Calculated properties

[r2SCAN] Hf2Zn3In3 (Pmmm): unscreened plasma energy of free electrons = 5.27 eV, least unscreened plasma energy over polarisations = 4.92 eV, lowest plasmon = 13.29 eV, sunlight absorbed by an opaque piece = 45 %, daylight through a 10 nm film = 16 %, width of hyperbolic range = 0.00 eV
[r2SCAN] ZrAuZn₂ intermetallic (F4̄3m): unscreened plasma energy of free electrons = 5.18 eV, lowest plasmon = 13.55 eV, interband onset = 0.46 eV, sunlight absorbed by an opaque piece = 47 %, daylight through a 10 nm film = 28 %, mean interband ε2 from 800 to 2500 nm = 13
[r2SCAN] titanium gallium phosphide (Ti₅Ga₂P₂) (Cmce): unscreened plasma energy of free electrons = 2.22 eV, least unscreened plasma energy over polarisations = 1.73 eV, lowest plasmon = 18.42 eV, sunlight absorbed by an opaque piece = 46 %, daylight through a 10 nm film = 25 %, width of hyperbolic range = 0.00 eV
[r2SCAN] YAgAu intermetallic (P4/nmm): unscreened plasma energy of free electrons = 4.33 eV, least unscreened plasma energy over polarisations = 3.91 eV, lowest plasmon = 10.53 eV, sunlight absorbed by an opaque piece = 48 %, daylight through a 10 nm film = 26 %, width of hyperbolic range = 0.00 eV